| Formula | Space group | Case | Theory | Remark | Result |
|---|---|---|---|---|---|
| α-Al2O3 | R-3c | magnesium substituting for aluminum paired with copper at an interstitial site, charge +1, spin 1/2, about C1 symmetry, nucleus: Cu with 6 O at 1.94 to 2.09 Å, 1 Mg at 2.20 Å and 1 Al at 2.26 Å, part of the defect and with the most spin | DD-PBE0 on HSE06 geometries | transition-metal guests' couplings missed their lab check; much of the isotropic part may be the PAW potential's error; the orbital term is left out, and may be large | Fermi contact contribution to the ⁶³Cu hyperfine coupling -301 MHz |
| 2H-WSe2 (space group P63/mmc) doped with 2.0×10²¹ cm⁻³ rhenium occupying 12.5% of the tungsten sites | - | bulk vdW solid, neutral dopant array, undoped-host lattice parameters from r2SCAN+rVV10, site point group mm2, SOC off | r2SCAN on r2SCAN+rVV10 geometries | not checked against measurements; another form is close in energy, and other methods may prefer it; its carriers are neither clearly free nor bound | energy of the conduction valley at 0.25 of the way from K to H relative to the band edge in the undoped host 0.255 eV; energy of the K valence-band valley below the valence-band maximum in the undoped host 0.225 eV; doping-induced change in the K valence valley depth beneath the valence band top -0.106 eV |
| siloxane-terminated α-quartz SiO2(0001) surface | - | Si atom (in C3H9Si; bonded to 3 C, and to O of the surface) of the adsorbed product of the step SiMe3(NMe2) → SiMe3* + NMe2*, adsorption density 0.70 nm⁻² | HSE06 ΔSCF on r2SCAN+rVV10 geometries | its lab check passed, but had no case like this; the product may have lower forms | Si 2p3/2 BE (vs. E_vac of the adsorbate-free surface, one-point calibration to experiment) 106.49 eV; ΔBE(Si 2p3/2) vs. the substrate peak -2.54 eV |
| gaseous AuMe(N2) | - | name: (dinitrogen)(methyl)gold | G0W0@ωB97X-D3(BJ)//ωB97X-D3(BJ) | not checked against measurements | EB of occupied level 1 (numbered from the HOMO, degenerate levels grouped) 9.2 eV; EB of occupied level 2 (numbered from the HOMO, degenerate levels grouped) 10.8 eV; EB of occupied level 3 (numbered from the HOMO, degenerate levels grouped) 11.7 eV; EB of occupied level 4 (numbered from the HOMO, degenerate levels grouped) 13.7 eV; EB of occupied level 5 (numbered from the HOMO, degenerate levels grouped) 17.2 eV; EB of occupied level 6 (numbered from the HOMO, degenerate levels grouped) 17.8 eV |